{"compound": "BaCaAl2O5 (barium calcium aluminum oxide)", "space_group": "#8", "system": "on the lattice of SrCaAl2O5", "method": "r2SCAN", "median of the energy distribution of optical transitions [eV]": 10.76}
{"compound": "alpha-SeO2", "system": "-3.6% uniaxial strain along [100]", "method": "r²SCAN+rVV10", "median of the energy distribution of optical transitions [eV]": 7.216}
{"compound": "Al2SeSCl2", "space_group": "#6", "system": "+1.2% uniaxial strain along [010]", "method": "rev-vdW-DF2", "median of the energy distribution of optical transitions [eV]": 7.089}
{"compound": "GaAlPAs", "space_group": "Pmm2", "method": "r2SCAN", "median of the energy distribution of optical transitions [eV]": 4.758}
{"compound": "Cu2ZnSnS4 (copper zinc tin sulfide)", "space_group": "#31", "system": "at 4 GPa", "method": "PBEsol", "median of the energy distribution of optical transitions [eV]": 4.134}
{"compound": "MoO3-II", "system": "-1.5% biaxial strain in the (001) plane", "method": "r2SCAN", "median of the energy distribution of optical transitions [eV]": 5.882}
{"compound": "Hg4Se3S", "space_group": "#6", "method": "HSE12", "median of the energy distribution of optical transitions [eV]": 5.411}
{"compound": "CdSnZn2O4 (cadmium tin zinc oxide)", "space_group": "#10", "method": "vdW-DF2", "median of the energy distribution of optical transitions [eV]": 4.369}
{"compound": "thortveitite (Sc2Si2O7)", "space_group": "#12", "system": "at 10 GPa", "method": "G0W0+BSE", "median of the energy distribution of optical transitions [eV]": 11.15}
{"compound": "Pb4GeS5", "space_group": "#79", "system": "-2.4% biaxial strain in the (001) plane", "method": "r²SCAN+rVV10", "median of the energy distribution of optical transitions [eV]": 3.079, "strain energy Es [meV per atom]": 15.24, "direction-averaged in-plane stress σip (positive for tension) [GPa]": -4.260}
{"compound": "MgGa2Te4 (magnesium gallium telluride)", "space_group": "#97", "system": "at 2 GPa", "method": "r2SCAN", "median of the energy distribution of optical transitions [eV]": 3.293}
{"compound": "ZnSe (zinc selenide)", "space_group": "#217", "method": "G0W0+BSE", "median of the energy distribution of optical transitions [eV]": 5.761}